Simulation summary

At the LDA on r2SCAN geometries level, the (110) antiphase boundary in RuAl (ruthenium aluminide) (#221) (with a shift of 1/2[1-11], after sliding sideways from the ideal structure, under 3% compressive strain along the plane's normal, counting the work against that constant stress) (remark: the same calculation in r2SCAN missed its lab check) shows a fault energy of 820 mJ/m². At the r2SCAN level, polar orthorhombic Hf0.5Zr0.5O2 (space group 29) with cation-site Gd at 6.25% and compensating O vacancies on 1.56% of the O sublattice ((001) film at -2% biaxial strain, one quasi-random Hf15Zr15Gd2O63 cell, uniform polarization reversal with oxygen crossing the cation planes, through Pbcm) (remark: not checked against measurements) shows a switching barrier of 141.6 meV per formula unit, an energy of the reversed state relative to the start, with the dopants left in place of 3.1 meV per formula unit and a spontaneous polarization (half the charge switched along c) of 66.1 μC/cm². At the RPBE//rev-vdW-DF2 level, the elementary step Al(CH3)Cl* → AlCl* + CH3* on Al3Sc(111) with mixed Al/Sc termination (remark: this method puts whole depositions too far uphill) shows a reaction energy (each species adsorbed separately) of 0.36 eV. According to RPBE + defect scattering theory, a substitutional Zn atom (Zn_Ag) in Ag (silver) (#225) has a residual resistivity in the dilute limit of 0.681 μΩ cm per at.%. According to r2SCAN+rVV10, initially bare AlN(10-10), after adsorbing 1.1 HF per nm² (0.93 nm² cell) has a shift of the vacuum level from the unmodified surface (against the potential deep in the slab) of 0.46 eV. At the r2SCAN+rVV10 level, a rearranged, otherwise bare β-Ga2O3(010) slab with H adatoms at an areal density of 10.2 nm⁻² (1.37 nm² cell) (remark: a rebuilt layer, which a real surface needn't reach) shows a mean Bader charge before the modification (surface O bonded to 1 H of the added atoms) of -1.26 e, a mean Bader charge after the modification (surface O bonded to 1 H of the added atoms) of -1.28 e, a mean length of the intact back bonds to Ga before the modification (surface O bonded to 1 H of the added atoms) of 1.881 Å and a mean length of the intact back bonds to Ga after the modification (surface O bonded to 1 H of the added atoms) of 1.967 Å. At the HSE06 on r2SCAN+rVV10 geometries level, antipolar orthorhombic Pbca Hf0.5Zr0.5O2 (clamped to the polar phase's (001) plane at +2% biaxial strain, in its own lowest orientation, one quasi-random Hf16Zr16O64 cell) (remark: not checked against measurements) shows a highest filled level relative to the polar Pca21 film's (aligned at the anions) of -0.13 eV and a lowest empty level relative to the polar Pca21 film's (aligned at the anions) of -0.26 eV. At the RPBE//rev-vdW-DF2 level, the PF/Rh(211) adsorption system (remark: the same calculation in rev-vdW-DF2 missed its lab check) shows a formation energy (against HF(g), PH3(g) and H2(g)) of -2.61 eV. At the RPBE level, atomic Cl adsorbed on bare Co(0001) (coverage 1.19 per nm²) (remark: the same calculation in r2SCAN+rVV10 missed its lab check) shows an adsorption energy (negative if bound) of -3.25 eV and an adsorption energy (against half a free Cl2 molecule) of -1.96 eV. At the HSE06 on r2SCAN geometries level, the F-43m phase of SiGe with Sb-for-Si substitution at 6.25% of the Si positions (doping level 1.5×10²¹ cm⁻³) (ordered alloy, periodic array of neutral dopants, at the undoped r2SCAN lattice, no spin-orbit coupling) (remark: this method missed its lab check; the sampled k-points may miss some valleys) shows a Fermi level above the valence band edge of 1.392 eV, an optical effective mass of the electrons of 0.375 m_e and a unscreened plasma energy of 2.32 eV. At the rev-vdW-DF2//r2SCAN+rVV10 level, adsorbed B2H6 on a fluorinated monoclinic ZrO2 (-111) surface carrying 18.0 F atoms per nm² (coverage 0.75 per nm², intact) (remark: not checked against measurements; the surface is metastable, as it has a lower form) shows an adsorption energy (negative if bound) of -0.30 eV. According to HSE06 on r2SCAN geometries, an O atom (neighbours Zn at 1.96 Å (which has 4 O), Zn at 1.97 Å (4 O), Zn at 2.01 Å (4 O), Zn at 2.02 Å (4 O); 2.6 Å from the defect) at interstitial H (charge 0; as H on metal; nearest metals Zn at 1.7 Å, In at 2.4 Å, Zn at 2.8 Å, In at 2.9 Å and Zn at 3.1 Å) in a-InZnO (In:Zn = 1:2) (remark: a learned potential made the glass; the structure isn't a minimum in HSE06; this form is never the stable one in HSE06) has a net s spin on the atom (in its PAW sphere) of 0.004 electrons and a net p spin on the atom (in its PAW sphere) of 0.084 electrons.